r2SCAN + spin-orbit coupling run on Sn3O4 in #135 finished: VB spin splitting = 0.00 meV, α (VB spin splitting) = 0.00 eV Å, spin splitting ΔCB = 0.00 meV, SOC-induced spin-splitting parameter α (conduction band) = 0.00 eV Å
r2SCAN + spin-orbit coupling run on NaAg2GaF6 in #14 finished: VB spin splitting = 0.00 meV, α (VB spin splitting) = 0.00 eV Å, spin splitting ΔCB = 0.00 meV, SOC-induced spin-splitting parameter α (conduction band) = 0.00 eV Å
r2SCAN + spin-orbit coupling run on Sr2Ca(BO3)2 in #166 finished: VB spin splitting = 0.00 meV, α (VB spin splitting) = 0.00 eV Å, spin splitting ΔCB = 0.00 meV, SOC-induced spin-splitting parameter α (conduction band) = 0.00 eV Å
r2SCAN + spin-orbit coupling run on C18H10F2N2O4 in #2 finished: VB spin splitting = 0.00 meV, α (VB spin splitting) = 0.00 eV Å, spin splitting ΔCB = 0.00 meV, SOC-induced spin-splitting parameter α (conduction band) = 0.00 eV Å
r2SCAN + spin-orbit coupling run on Sr2CaP4 in #43 finished: VB spin splitting = 1 meV, spin splitting ΔCB = 0.00 meV
r2SCAN + spin-orbit coupling run on C9H11IO3 in #2 finished: VB spin splitting = 0.00 meV, α (VB spin splitting) = 0.00 eV Å, spin splitting ΔCB = 0.00 meV, SOC-induced spin-splitting parameter α (conduction band) = 0.00 eV Å
r2SCAN + spin-orbit coupling run on (NH4)2Cd3(SO4)3(OH)2·2H2O in #36 finished: VB spin splitting = 0.00 meV, spin splitting ΔCB = 0.00 meV
r2SCAN + spin-orbit coupling run on CeTh2O6 in #164 finished: VB spin splitting = 0.00 meV, α (VB spin splitting) = 0.00 eV Å, spin splitting ΔCB = 0.00 meV, SOC-induced spin-splitting parameter α (conduction band) = 0.00 eV Å
r2SCAN + spin-orbit coupling run on Sr7Br2Cl12 in #174 finished: VB spin splitting = 0.00 meV, spin splitting ΔCB = 0.00 meV
r2SCAN + spin-orbit coupling run on Sr3(BO3)2 in R-3c finished: VB spin splitting = 0.00 meV, α (VB spin splitting) = 0.00 eV Å, spin splitting ΔCB = 0.00 meV, SOC-induced spin-splitting parameter α (conduction band) = 0.00 eV Å
r2SCAN + spin-orbit coupling run on Pb2P2S6 in #14 finished: VB spin splitting = 0.00 meV, α (VB spin splitting) = 0.00 eV Å, spin splitting ΔCB = 0.00 meV, SOC-induced spin-splitting parameter α (conduction band) = 0.00 eV Å
r2SCAN + spin-orbit coupling run on Cs2Li4SbAs in #25 finished: VB spin splitting = 0.00 meV, spin splitting ΔCB = 0.00 meV, SOC-induced spin-splitting parameter α (conduction band) = 0.05 eV Å
r2SCAN + spin-orbit coupling run on C17H14N4S in #4 finished: VB spin splitting = 0.00 meV, spin splitting ΔCB = 0.00 meV
r2SCAN + spin-orbit coupling run on RbPt3AlO8 in #8 finished: VB spin splitting = 40 meV, α (VB spin splitting) = 0.14 eV Å, spin splitting ΔCB = 70 meV
r2SCAN + spin-orbit coupling run on C10H10AgN3O5 in #2 finished: VB spin splitting = 0.00 meV, α (VB spin splitting) = 0.00 eV Å, spin splitting ΔCB = 0.00 meV, SOC-induced spin-splitting parameter α (conduction band) = 0.00 eV Å
r2SCAN + spin-orbit coupling run on TlLuP2S6 in #4 finished: VB spin splitting = 0.00 meV, α (VB spin splitting) = 0.07 eV Å, spin splitting ΔCB = 0.00 meV, SOC-induced spin-splitting parameter α (conduction band) = 0.06 eV Å